First-principles data

Within r²SCAN+rVV10, ScCuGe in P-62m is found to have a solar absorptance of a flat surface of 50 %, a negative of the ratio of the real to the imaginary part of the permittivity at 1550 nm of 0.00, a R(1550 nm) of 53 % and a polarization contrast in reflectance at 1550 nm of 6 points. Within r2SCAN meta-GGA, MgHgIn in P4mm is found to have a solar absorptance of a flat surface of 10 %, a negative of the ratio of the real to the imaginary part of the permittivity at 250 nm of 3.77, a R(250 nm) of 83 %, a visible light transmittance of a film 10 nm thick of 19 % and a polarization contrast in reflectance at 250 nm of 0 points. PdPb2 in I4/mcm was studied in r2SCAN meta-GGA, where its solar absorptance of a flat surface equals 29 %, its negative of the ratio of the real to the imaginary part of the permittivity at 633 nm equals 0.65, its R(633 nm) equals 69 %, its visible light transmittance of a film 10 nm thick equals 20 %, its polarization contrast in reflectance at 633 nm equals 6 points and its median-to-maximum ratio of the plasma frequencies along the three principal axes equals 1. Nb2SnC MAX phase in P63/mmc was studied in r2SCAN meta-GGA, where its solar absorptance of a flat surface equals 40 %, its negative of the ratio of the real to the imaginary part of the permittivity at 532 nm equals 0.00, its R(532 nm) equals 44 %, its visible light transmittance of a film 10 nm thick equals 31 % and its polarization contrast in reflectance at 532 nm equals 19 points. Within r2SCAN meta-GGA, Nb3CP in Cmcm is found to have a solar absorptance of a flat surface of 39 %, a negative of the ratio of the real to the imaginary part of the permittivity at 532 nm of 0.00, a R(532 nm) of 53 %, a visible light transmittance of a film 10 nm thick of 22 %, a polarization contrast in reflectance at 532 nm of 5 points and a median-to-maximum ratio of the plasma frequencies along the three principal axes of 0.73. Within r2SCAN meta-GGA, LaIrSi-type BaPtAs is found to have a solar absorptance of a flat surface of 57 %, a negative of the ratio of the real to the imaginary part of the permittivity at 633 nm of 0.00, a R(633 nm) of 39 % and a visible light transmittance of a film 10 nm thick of 35 %. LuMgPd2 in P63/mmc was studied in r2SCAN meta-GGA, where its solar absorptance of a flat surface equals 34 %, its negative of the ratio of the real to the imaginary part of the permittivity at 633 nm equals 1.22, its R(633 nm) equals 66 %, its visible light transmittance of a film 10 nm thick equals 54 %, its polarization contrast in reflectance at 633 nm equals 24 points and its avg. imaginary dielectric constant from band-to-band transitions (800–2500 nm) equals 41.4. Within r2SCAN meta-GGA, AuSb8 in P-3m1 is found to have a solar absorptance of a flat surface of 21 %, a negative of the ratio of the real to the imaginary part of the permittivity at 633 nm of 1.04, a R(633 nm) of 82 %, a visible light transmittance of a film 10 nm thick of 11 %, a polarization contrast in reflectance at 633 nm of 0 points and an avg. imaginary dielectric constant from band-to-band transitions (800–2500 nm) of 84.6.